First-principles data

rock-salt CoO [Fm-3m], transition: Néel / r2SCAN+U fit to orders, Monte Carlo / T_N (fit to magnetic configurations): 283 K [measured: Néel temperature 291 K (rocksalt, bulk, approximate)]